DFT results

Calculations on Zn (P-3m1) (face: (0 0 1)) with DFT-r2SCAN yield an average surface energy γ_avg of the Wulff particle of 0.46 J/m², a flatness of the minimum-surface-energy crystal shape of 1.72, an elongation ratio of the Wulff shape of 1, an E_form (5 nm NP) of 0.078 eV per atom and a {0001} Wulff area fraction of 47 %. When Zn (hcp, P63/mmc) is measured, the mean surface energy is 0.8 J/m².
Calculations on KHf2N3 (P-3m1, trigonal) with DFT-r2SCAN yield an average surface energy γ_avg of the Wulff particle of 1.07 J/m², a largest {hkl} Wulff area fraction of 62 %, a flatness of the minimum-surface-energy crystal shape of 1.55, an elongation ratio of the Wulff shape of 1, a sphericity of the Wulff shape of 0.83 and an E_form (5 nm NP) of -1.476 eV per atom.
With DFT-r2SCAN, we obtain for SrSm4S5F5 (I4/mmm, tetragonal) an average surface energy γ_avg of the Wulff particle of 0.79 J/m², a largest {hkl} Wulff area fraction of 50 %, a flatness of the minimum-surface-energy crystal shape of 1.31, an elongation ratio of the Wulff shape of 1, a sphericity of the Wulff shape of 0.90 and an E_form (5 nm NP) of -3.162 eV per atom.
Calculations on La2Os2I (P-6m2) (face: (0 0 1)) with DFT-r2SCAN yield an average surface energy γ_avg of the Wulff particle of 0.66 J/m², a largest {hkl} Wulff area fraction of 43 %, a flatness of the minimum-surface-energy crystal shape of 2.6, an elongation ratio of the Wulff shape of 1, a sphericity of the Wulff shape of 0.81 and an E_form (5 nm NP) of -0.526 eV per atom.